First-principles data

Within TM, orthorhombic MoUB₄ (space group Cmmm) is found to have a DOS near E_F (about ±0.4 eV) of 0.723 states/eV per atom, a DOS spin polarization near E_F of 18.07 % and a maximum local spin moment of 0.865 μ_B.
tetragonal Mo₃Ta (space group P4/nmm) was studied in HSE, where its calculated E_gap equals 0.00 eV.
tetragonal Cu₂Si (space group P4/nmm) was studied in HSE, where its calculated E_gap equals 0.00 eV.
Within HSE, the (0001) surface plane of hexagonal CoMn₃ (space group P6₃/mmc) (film 7.8 angstroms in thickness) is found to have a calculated E_gap of 0.00 eV.
Antimony on the mercury site (Sb_{Hg}) in trigonal HgCd₅SeTe₅ (space group P3m1) (1 in every 4 substituted) was studied in LDA (remark: doubtful: it includes the strain energy of another functional's geometry), where its substitution energy equals 1.63 eV.
Yttrium on the magnesium site (Y_{Mg}) (site 2 of 2) in tetragonal Zn₂CdMg₃O₆ (space group P4̄m2) (1 in every 12 substituted) was studied in GGA-PBEsol, where its calculated widest DOS gap near the Fermi level E_F equals 0.888 eV and its calculated E_gap (HOMO-LUMO) equals 0.000 eV.
A neutral selenium monovacancy (V_{Se}) (site 2 of 4) in triclinic Zn₇MgS₄Se₄ (space group P1) (32 atoms per supercell, pure elements as reference) was studied in SevenNet-l3i5+D3(BJ) (machine-learned potential), where its E_f equals 3.59 eV.
Within r²SCAN+rVV10, the (100) surface plane of tetragonal NiTiHfSi₂ (space group I4̄m2) (film 5.7 angstroms in thickness) is found to have a surface energy γ of 1.97 J m⁻².
Within GGA-PBEsol, the (010) surface of Cu2SiSe3 (space group Imm2) (11.5 Å film) is found to have a WF of 4.52 eV.
Neutral antisite aluminum on the gallium sublattice (Al_{Ga}) in monoclinic Ga₂AlLi₃O₆ (space group C2/m) (calculated in a cell of 36 atoms) was studied in GGA-PBEsol, where its calculated widest DOS gap near the Fermi level E_F equals 4.561 eV and its calculated E_gap (HOMO-LUMO) equals 4.561 eV.
Within r²SCAN, tungsten on the germanium site (W_{Ge}) in rutile germanium(IV) oxide (space group P4₂/mnm) (1 in every 16 substituted) is found to have a net spin magnetisation per cell of 1.926 μ_B.
The (010) surface plane of monoclinic Cu₃Ni₂Pt (space group Cm) (film 3.9 angstroms in thickness) was studied in GGA-PBEsol (remark: doubtful), where its DOS spin polarization near E_F equals -46.10 %.
A neutral Se-on-Te antisite in Y2TeSe (space group P4mm) (32-atom cell, from the pure elements) was studied in optB88-vdW (remark: doubtful: it includes the strain energy of another functional's geometry), where its E_f equals -1.05 eV.
Within LDA, the (100) surface of NiAg2Cu4 (space group I4mm) (4.1 Å film) (remark: doubtful: it includes the strain energy of another functional's geometry) is found to have a surface energy γ of 2.19 J m⁻².
Within LDA, germanium on the antimony site (Ge_{Sb}) in rhombohedral Cs₃SbTe₃ (space group R3m) (1 in every 4 substituted) is found to have a net spin magnetisation per cell of 1 μ_B and a maximum local spin moment of 0.324 μ_B.
Within HSE, a (110) film of ZnAgAu₂ (t ≈ 10 Å, outermost Ag atoms replaced with In) (remark: doubtful) is found to have a DOS near E_F (about ±0.2 eV) of 0.262 states/eV per atom.